Computed values

Crystal, Functional, Remark, Hole barrier [eV], measured
a-ZrO2/GaN gate stack, r2SCAN with hybrid band edges, a learned potential made the glass, 1.15, "the interface of GaN with ZrO2: valence band offset = 1 eV (GaN's edge is the higher, film, ZrO2 by atomic layer deposition, XPS)"
MoSc on amorphous HfO2, r2SCAN with HSE06 band edges, a learned potential made the glass; doubtful, 4.50, -
monolayer Bi2Te3 on V(110), r2SCAN+rVV10 with HSE06 band edges, "the sheet didn't stay whole; this method failed a lab check: a barrier's change between two contacts, against spectra", 1.03, -
a-Sc0.7Nb0.3O1.8/4H-SiC gate stack, r2SCAN with hybrid band edges, a learned potential made the glass, 2.31, -
a-Ge2Sc2O7/4H-SiC gate stack, r2SCAN with hybrid band edges, a learned potential made the glass, 2.56, -
Ta3Ru on top of a-HfSiO4, r2SCAN with HSE06 band edges, a learned potential made the glass; doubtful, 4.69, -
AlZr on top of a-ZrO2, r2SCAN with HSE06 band edges, a learned potential made the glass; doubtful, 4.16, -
Pd on top of a-HfSiO4, r2SCAN with HSE06 band edges, a learned potential made the glass; doubtful, 3.43, -
a-Al0.5B0.5O0.6N0.6/GaN gate stack, r2SCAN with hybrid band edges, a learned potential made the glass, -0.238, -
Zr3W on amorphous Al2O3, r2SCAN with HSE06 band edges, a learned potential made the glass; doubtful, 4.84, -
Pt3Ti on amorphous Al2O3, r2SCAN with HSE06 band edges, a learned potential made the glass; doubtful, 3.49, -
In3Ru on top of a-ZrO2, r2SCAN with HSE06 band edges, a learned potential made the glass; doubtful, 3.94, -
GaRu on top of a-HfO2, r2SCAN with HSE06 band edges, a learned potential made the glass; doubtful, 3.90, -
Au3Ni on amorphous HfO2, r2SCAN with HSE06 band edges, a learned potential made the glass; doubtful, 3.19, -
Zr3Sn on amorphous HfSiO4, r2SCAN with HSE06 band edges, a learned potential made the glass; doubtful, 4.75, -
MoNi on amorphous ZrO2, r2SCAN with HSE06 band edges, a learned potential made the glass; doubtful, 3.71, -